[LDA+U] Cu6ZnO8 (Fm-3m), Mn substituting for Zn, 1 in 4 (remark: doubtful): total spin magnetic moment of the cell = 5.112 μ_B
[DFT (PBEsol)] iron(III) titanate (C2/c), Co-on-Fe substitution, 1 out of 8: total spin magnetic moment of the cell = 1 μ_B, maximum local spin moment = 3.353 μ_B
[r2SCAN+D3(BJ)] double perovskite LiLa2ReO6, neutral vacancy on the O sublattice (site 2 of 3), periodic cell with 40 atoms: total spin magnetic moment of the cell = 10 μ_B, maximum local spin moment = 1.525 μ_B
[DFT (r2SCAN)] Ca2CrTaO6 (C2/m), Ni-on-Cr substitution, 1 out of 4 (remark: not the ground state): total spin magnetic moment of the cell = 10 μ_B, maximum local spin moment = 2.393 μ_B
[r2SCAN+D4] LiH3O2 (C2/m), neutral vacancy on the H sublattice (site 2 of 2), periodic cell with 48 atoms: total spin magnetic moment of the cell = 1 μ_B, maximum local spin moment = 0.319 μ_B
[optB86b-vdW] h-yttrium indate, Ta-on-Y substitution (site 2 of 2), 1 out of 6 (remark: doubtful): total spin magnetic moment of the cell = 0.250 μ_B, maximum local spin moment = 0.020 μ_B
[DFT (r2SCAN)] SrSiO3 (Pm-3m), Y substituting for Sr, 1 in 8 (remark: doubtful): total spin magnetic moment of the cell = 0.407 μ_B, maximum local spin moment = 0.026 μ_B
[TASK] antifluorite dilithium oxide, Sc-on-Li substitution, 1 out of 32: total spin magnetic moment of the cell = 2 μ_B, maximum local spin moment = 0.793 μ_B
[hybrid DFT (HSE06)] stannite CZGeS (I-42m), Si-on-Zn substitution, 1 out of 4 (remark: doubtful): total spin magnetic moment of the cell = 0.000 μ_B
[DFT (LDA)] wurtzite-stannite copper zinc tin sulphide, Br-on-S substitution (site 1 of 3), 1 out of 16: total spin magnetic moment of the cell = 0.926 μ_B, maximum local spin moment = 0.235 μ_B
[r2SCAN+D4] MgTe (R-3m), As substituting for Te, 1 in 14: total spin magnetic moment of the cell = 1 μ_B, maximum local spin moment = 0.376 μ_B
[hybrid DFT (HSE06)] PtS (P42/mmc), B substituting for Pt, 1 in 16 (remark: doubtful): total spin magnetic moment of the cell = 0.256 μ_B, maximum local spin moment = 0.101 μ_B